Computed values

Compound	System	Method	Remark	Initial-state part of the B 1s shift (relative to B bonded to 3 F in gaseous BF3) [eV]
Si(111) with a full monolayer of CH3 in on-top sites	B atom (in BF2; bonded to 2 F, and to C of the surface) of reacted BF3 (split into CH3BF2 (with CH3 from the slab, with no bond to the surface) and F (on Si)), adsorption density 0.87 nm⁻²	r2SCAN ΔSCF on r2SCAN+rVV10 geometries	not checked against measurements; other products may be lower	-2.31